Computed values

Ru(0001) slab with an ordered (2×2) overlayer of O adatoms in threefold hcp positions (¼ monolayer), surface Ru atom (bonded to 12 Ru; 3.2 Å below the surface's top heavy atom; one of 16 alike); RPBE ΔSCF on r2SCAN+rVV10 geometries; core-level Ru 3d5/2 binding energy (from the Fermi level, calibrated to one measured line): 280.18 eV; core-level Ru 3d5/2 binding-energy shift (relative to the substrate's own line): 0.18 eV